Compound & System & Method & Remark & Bader topological charge of Ne [e] & Largest shift in position of a host atom [angstrom] & Deformation energy of the glass [eV] \\
\hline
amorphous SiO2 of ordinary density, built by bond switching & one Ne atom, at one cell's bottleneck, in a ring of 8 Si and 8 O atoms, centred 2.15 Å from the nearest atom of the undisturbed glass, closest contact Ne to O 2.43 Å, at the transition state & r²SCAN+rVV10 & the glass is a bond-switching model & -0.03 & 0.30 & 0.18 \\
AlN with an amorphous structure & one Ne atom, migration bottleneck of one amorphous cell, 4 Al and 4 N in the ring, nearest atom of the unperturbed glass 1.66 Å from the centre, shortest contact Ne···Al = 2.02 Å, at the saddle point & r²SCAN+rVV10 & a learned potential made the glass; bonds of the glass change & -0.13 & 1.09 & 1.41 \\